Computed values

Calculations on hexagonal Pt1 Sr1 Zn1 [P-62m, #189] with LDA yield a bulk modulus B0 of 80 GPa.

With PBEsol, we obtain for a (11-20) slab of trigonal As1 Hg1 P1 [P3m1, #156] (film thickness 5.2 Å) an E_surf of 0.41 J/m².

Calculations on the La_Y defect in orthorhombic Al1 O3 Y1 [Pnma, #62] (on 1 of 8 sublattice sites) with DSH yield a calculated largest spacing between adjacent energy levels near the Fermi level of 8.641 eV and a calculated energy gap between occupied and unoccupied states of 8.641 eV.

With r2SCAN+SOC, we obtain for the Sc_Ti defect in triclinic C4 Nb4 Ti1 W1 [P-1, #2] (on 1 of 4 sublattice sites) a N(E) within ~0.4 eV of EF of 0.367 states/eV per atom.

Calculations on hexagonal Ge2 Nb3 Si1 Ti3 [P-62m, #189] with PBEsol yield a volume of 15.9 A^3/atom.

With PBEsol, we obtain for a (1 1 0) slab of cubic Co1 Ru1 Y2 [Fm-3m, #225] (film thickness 11.8 Å) an E_surf of 1.66 J/m².

With PBEsol+D3(BJ), we obtain for a (0 1 0) slab of monoclinic As1 Cd1 Ge1 P1 [Cc, #9] (film thickness 12.4 Å) an ionization potential (IP) of 5.18 eV.

With MACE-MPA-0 (machine-learned potential), we obtain for YScTaNbO8 [P2] a polycrystalline transverse sound velocity of 2.900 km/s and a θD from the mean sound velocity of 416.1 K.